Computed values

crystal  space group  system  method  remark  result
BaGeSi3O9  #188  -  r²SCAN  -  incompressibility 136 GPa
K3Fe2Co10As36  #2  -  r²SCAN  -  mean atomic volume 16.8 Å³/atom
Ba2MgSi2O7  #113  -  a search for surface states (r2SCAN)  may differ on a face or cut of like energy  calculated in-gap extent of occupied surface states above the bulk VBM 0.13 eV
Zr13Hg6N8  P-3m1  -  GGA-PBEsol  -  mean atomic volume 15.9 Å³/atom
Hf8Zr7SbO32  #35  -  HSE  -  calculated Eg 3.41 eV
Na2Ge2O5 (010)  #61  -  r²SCAN  -  specific surface energy 0.55 J/m²
Co18Ni14IrCu11 (0001)  #166  -  r²SCAN  on the IrCu3 side of (0001), C next to Ir, H to Cu and Ir  final-state energy for CH4 dissociation onto adjacent sites (r2SCAN) -0.12 eV
VW4Ge2Si  I4/mcm  (112) surface  GGA-PBEsol  -  vacuum work function 4.39 eV
TlGaO2(OH)2  #62  -  HSE06+D3  -  magnetic moment 0.00 μ_B/atom
LuAcS3  #62  -  r2SCAN+rVV10  -  density ρ 7.00 g/cm³; energy relative to the most stable decomposition products 19 meV/atom; cohesive energy per atom 6.01 eV atom⁻¹
VW  #74  -  r²SCAN  -  shear modulus 75 GPa; Young's modulus E 205 GPa
CsLuSc2Hf2N6  #164  -  r²SCAN  -  formation energy -1.80 eV atom⁻¹
Ti4Ga2C3  #164  -  r²SCAN  -  magnetic moment 0.00 μ_B/atom
GaNb7O12  #146  -  r²SCAN  -  shear modulus 70 GPa; Young's modulus E 184 GPa
TiGeO4  #152  -  HSE  -  magnetic moment 0.00 μ_B/atom
V5O4  C2/m  (40-1) surface  r²SCAN  -  ionisation energy 2.89 eV